Calculated properties

At the r2SCAN ΔSCF on r2SCAN+rVV10 geometries level, a C atom (bonded to O and Ru, and to 3 Mo of the surface) of intact adsorbed tricarbonyl(1,3-cyclohexadiene)ruthenium on Mo(110) surface with a 1/2 ML (2×1) oxygen overlayer in threefold sites (surface coverage 0.89 nm⁻²) (remark: its lab check passed, but had no case like this; at best metastable, as a reacted form is lower) shows a C 1s binding energy (referenced to the Fermi level, calibrated to one measured line) of 284.74 eV.